the reaction SiF2CH3* → CH3* + SiF2* on Si-terminated C54-TiSi2(111) by rev-vdW-DF2 (remark: not checked against measurements) → ΔrE for separately adsorbed species 0.32 eV
Na + Re system (two neutral atoms in free space), lowest electronic state found, classical scattering by the repulsive part of the potential, by centre-of-mass energy by scalar-relativistic MP2 (remark: not checked against measurements; less sure, as one determinant describes the pair poorly) → σm at 100 eV 3.62 Å², σm at 300 eV 2.13 Å², σm at 1000 eV 1.10 Å², σm at 3000 eV 0.552 Å²
AlN(10-10), with one NH2 on each top Al and one H on each top N, after replacing 1.1 NH2 per nm² by F, reaction NH2(surface) + 1/2 F2(g) → F(surface) + 1/2 N2(g) + H2(g), 0.93 nm² cell by r²SCAN+rVV10 (remark: not checked against measurements) → ΔEr averaged over coverage from 0 to this value -3.26 eV
amorphous InGaZnO_x (In/Ga/Zn molar ratio 1/2/1), O atom (bonded to 2 Ga and 1 Zn; 3.54 Å from the defect) at an O vacancy holding one H (charge +1; as H on metal; the missing O was bonded to 1 In, 1 Ga and 1 Zn; nearest metals Ga at 1.8 Å, In at 2.1 Å, Zn at 2.5 Å, Ga at 2.8 Å and Zn at 3.4 Å) by LAK on r²SCAN geometries (remark: such values missed their lab check; a learned potential made the glass) → electric quadrupole coupling constant C_Q of the O-17 nucleus 4.73 MHz
cerium-doped HfO2 in the polar Pca2_1 phase, Ce on 18.8% of cation sites, stress-free, one quasi-random Hf26Ce6O64 cell, single domain, axis 1 the long one and 3 along the polarization as counted from fluorite by r²SCAN (remark: not checked against measurements) → second-order elastic constant C44 84 GPa, second-order elastic constant C55 74 GPa, second-order elastic constant C66 109 GPa
gaseous Ga(MeCp)⁺, doublet, cation of: (methylcyclopentadienyl)gallium by ωB97X-D3(BJ) → zero point energy (ZPE) 2.984 eV
aqueous equilibrium [Sn(H2O)5]²⁺ + C2H4O7P2⁴⁻ ⇌ [Sn(C2H4O7P2)(H2O)2]²⁻ + 3 H2O, ligand, in any protonation state: 1-hydroxyethane-1,1-diphosphonate by ωB97M-V/SMD//B3LYP-D4 with 12 explicit outer waters (remark: this method missed its lab check; the method's mean absolute error on like measurements is 1.8 log units) → log10 of the stability constant at 25 °C 20.7, standard reaction free energy ΔG° at 25 °C -118.0 kJ mol⁻¹
methylated a-SiO2 (SiOCH model) with 2.8 Si-CH3 and 1.4 OH per nm², reaction APTES → C9H22NO3Si* + H* (by N-H scission, opening one of the surface's Si-O bonds; APTES = (3-aminopropyl)triethoxysilane), 1.45 nm² cell by r²SCAN+rVV10 (remark: this method missed its lab check on barriers; one patch of a glass that a learned potential made; the slab may have a lower form) → energy barrier with respect to the adsorbed state 1.34 eV, transition-state energy relative to the separated reactants -0.10 eV
a 2-atom Ru cluster on Si(111), with one H on each top Si atom, lowest form found, including any reaction with the surface by GGA-PBEsol (remark: the same calculation in r2SCAN+rVV10 missed its lab check; it reacts with the surface, and a lower structure may well be missing) → average adatom–adatom binding energy per atom of the cluster, isolated-adatom reference (positive = attractive) 0.31 eV, formation energy per atom relative to the bulk metal 1.74 eV, Eb/n relative to isolated gas-phase atoms (positive = bound) 6.03 eV
reaction Si(OH)3-OSi(OH)3 + HF + H3PO4 (aq, Si-O cleavage, SiO2 cluster model), 3 further explicit waters, etchant at 1 mol/L, its parts already together, associative path by PBE0-D3(BJ)/SMD//B3LYP-D4 (remark: this method missed its lab check) → reactant-complex free energy at 25 °C, referenced to the free reactants 7.0 kJ mol⁻¹, Gibbs free energy of the first transition state (Si-F bond formation and H transfer) relative to the separated reactants at 25 °C 54.4 kJ mol⁻¹, ΔG for forming the first intermediate, an adduct, from the separate reactants at 25 °C 29.7 kJ mol⁻¹, second-intermediate free energy referenced to the free reactants (adduct, 25 °C) 30.9 kJ mol⁻¹, ΔG(TS3, Si–O cleavage) vs. separated reactants at 25 °C 38.5 kJ mol⁻¹, relative Gibbs energy of the post-reaction complex (25 °C, separated reactants as zero) -3.9 kJ mol⁻¹
oxygen vacancy with 2 incorporated hydrogen atoms near the interface of amorphous Al2O3 on amorphous In3GaZn2O8, 0.4 Å into the amorphous In3GaZn2O8 from interface 1 by r²SCAN (remark: one site in one model; one charge is only metastable; the glass itself may hold the carrier; the same calculation in HSE06 missed its lab check) → (+2/0) charge transition level above the VBM of amorphous In3GaZn2O8 1.90 eV
WCl2Br2 → WCl2Br + Br (gas phase) by r²SCAN-D4//ωB97X-D3(BJ) (remark: not checked against measurements) → bond strength (BDE, 0 K) 3.45 eV
MoO2I2 + AlCl3 → MoO2ClI + AlCl2I (gas-phase ligand exchange) by PW6B95-D3(BJ)//ωB97X-D3(BJ) (remark: not checked against measurements) → ΔHr(T = 298 K) 14.3 kJ mol⁻¹
gas-phase dissociative electron attachment e⁻ + SiMeF3 → SiF3⁻ + CH3 by r²SCAN-D4//ωB97X-D3(BJ) (remark: not checked against measurements) → reaction threshold energy from thermochemistry at 0 K 1.89 eV
As dangling bond (backed by three Ga) near the interface of HfO2 on GaAs(110), 1.1 Å into the GaAs from interface 2, the lower (110) face of GaAs against HfO2 by TASK (remark: one site in one model; shallow levels aren't counted) → equilibrium charge state with EF = E_VBM of GaAs 0.00 e, q (EF at GaAs CBM) -1 e
VAl3 [I4/mmm], interstitial chlorine atom (Cl(i)), D022 structure by RPBE + defect scattering theory (remark: not checked against measurements; only the initial slope, as a whole at.% may add far less; a host atom left its site as it relaxed) → isotropic average of the dilute-limit defect resistivity per at.% 175 μΩ cm per at.%